{"formula": "thermal RhAl ALD (starting surface: Al/Rh-terminated RhAl(110), precursor order: Rh(CH2CHCH2)(CO)2, AlH3(N(CH3)3))", "case": "doses: 10 Pa for 2 s then 100 Pa for 10 s, with 5 s purges", "xc": "a mean-field microkinetic model on RPBE//rev-vdW-DF2 (worse than guessing on published processes)", "remark": "this model missed its lab check; the model has no sink for the precursor's carbon, so any that stays limits growth; the cycles deposit an excess of the co-reactant's metal, with solid C favoured; the co-reactant alone keeps depositing its own metal", "net growth per cycle of rhodium at a deposition temperature of 200 °C [atoms/nm²]": 0.14}